crystal	symmetry	case	theory	remark	result
Au5CuSn2	Pmm2	-	r²SCAN+rVV10	-	density of states within about 0.2 eV of the Fermi level 0.279 states/eV per atom
ZrGeO4	P4/nbm, #125	-	DFT (PBE)	-	mean electron effective mass 0.99 electron masses
TiSi3O8	Cmmm, #65	-	GW (G₀W₀@PBE)	-	calculated smallest direct gap 4.073 eV
Ge2SiC	P-6m2	at 1 GPa	rev-vdW-DF2	-	lowest optical phonon at the zone centre (negative if imaginary) -203.1 cm⁻¹
Ga7As6Sb	I-4m2, #119	-	GFN1-xTB (tight binding)	without LO-TO splitting	highest zone-center phonon frequency 244 cm⁻¹
WMo	Cmmm, #65	-	DFT (PBEsol)	doubtful: it includes the strain energy of another functional's geometry	formation energy 0.0 eV per atom
PtPdSi2	Pmn21, #31	-	PET-OMat-S (machine-learned potential)	-	volume 15 Å³ per atom
TiNbCo4	F-43m, #216	-	DFT (r2SCAN)	doubtful	largest spin moment on one atom 1.512 μB